Calculated properties

Compound & Space group & Case & Functional & Adsorption energy of intact H$_{2}$S (RPBE) [eV] \\
\hline
Co-Ni compound CoNi$_{2}$ & #194 & (0001) facet & RPBE & -0.12 \\